Simulation summary

crystal & symmetry & case & method & formation energy per atom [eV atom⁻¹] & experiment \\
\hline
orthorhombic YAsTe & No. 62 & no spin & r²SCAN & -1.36 & - \\
trigonal PbMnTeO$_6$ & No. 149 & - & r2SCAN+U & -1.53 & - \\
cubic V$_2$TcOs intermetallic & No. 225 & - & r²SCAN & -0.42 & - \\
tetragonal MgTiNi intermetallic & No. 129 & - & r²SCAN & -0.23 & - \\
orthorhombic LaSb$_3$O$_9$ & No. 63 & - & HSE & -1.85 & - \\
Ba3SiO & Pnma & - & r2SCAN+rVV10 & -1.45 & - \\
rock-salt europous oxide & - & - & r²SCAN & -3.03 & formation enthalpy -607.92 kJ/mol (298 K) \\
rhombohedral digallium trisulfide & No. 166 & - & r2SCAN+D4 & -0.67 & Ga2S3 (Cc): formation enthalpy -516.3 kJ/mol (298 K) \\